Simulation summary

MnSe in I-4m2, +2% biaxial strain in the (110) plane
functional: LDA
maximum zone-centre phonon frequency ω_max of the modelled cell: 252.3 cm-1
largest local spin magnetic moment μ_spin: 3.738 μ_B
elastic strain energy: 1.832 meV/atom
⟨σ_∥⟩ (tension positive): 0.701 GPa

rock-salt ZnO in Fm3̄m, cubic
functional: PET-OMat-S (machine-learned potential)
maximum zone-centre phonon frequency ω_max of the modelled cell: 482.3 cm-1

rock-salt CdO
functional: PBEsol+U
maximum zone-centre phonon frequency ω_max of the modelled cell: 435.7 cm-1